First-principles data

monoclinic ordered Cd0.5Hg0.25Zn0.25Te (space group #6); GGA-PBEsol; calculated maximum gap around the Fermi energy: 0.325 eV; calculated energy separation between the highest filled and lowest empty states: 0.325 eV
tetragonal Pt2CuGa(100) (space group #139), 9.9 Å thick film; r²SCAN; average nearest-neighbour interatomic distance: 2.597 Å; film thickness (nucleus to nucleus): 8.289 Å; shortest nearest-neighbor distance: 2.554 Å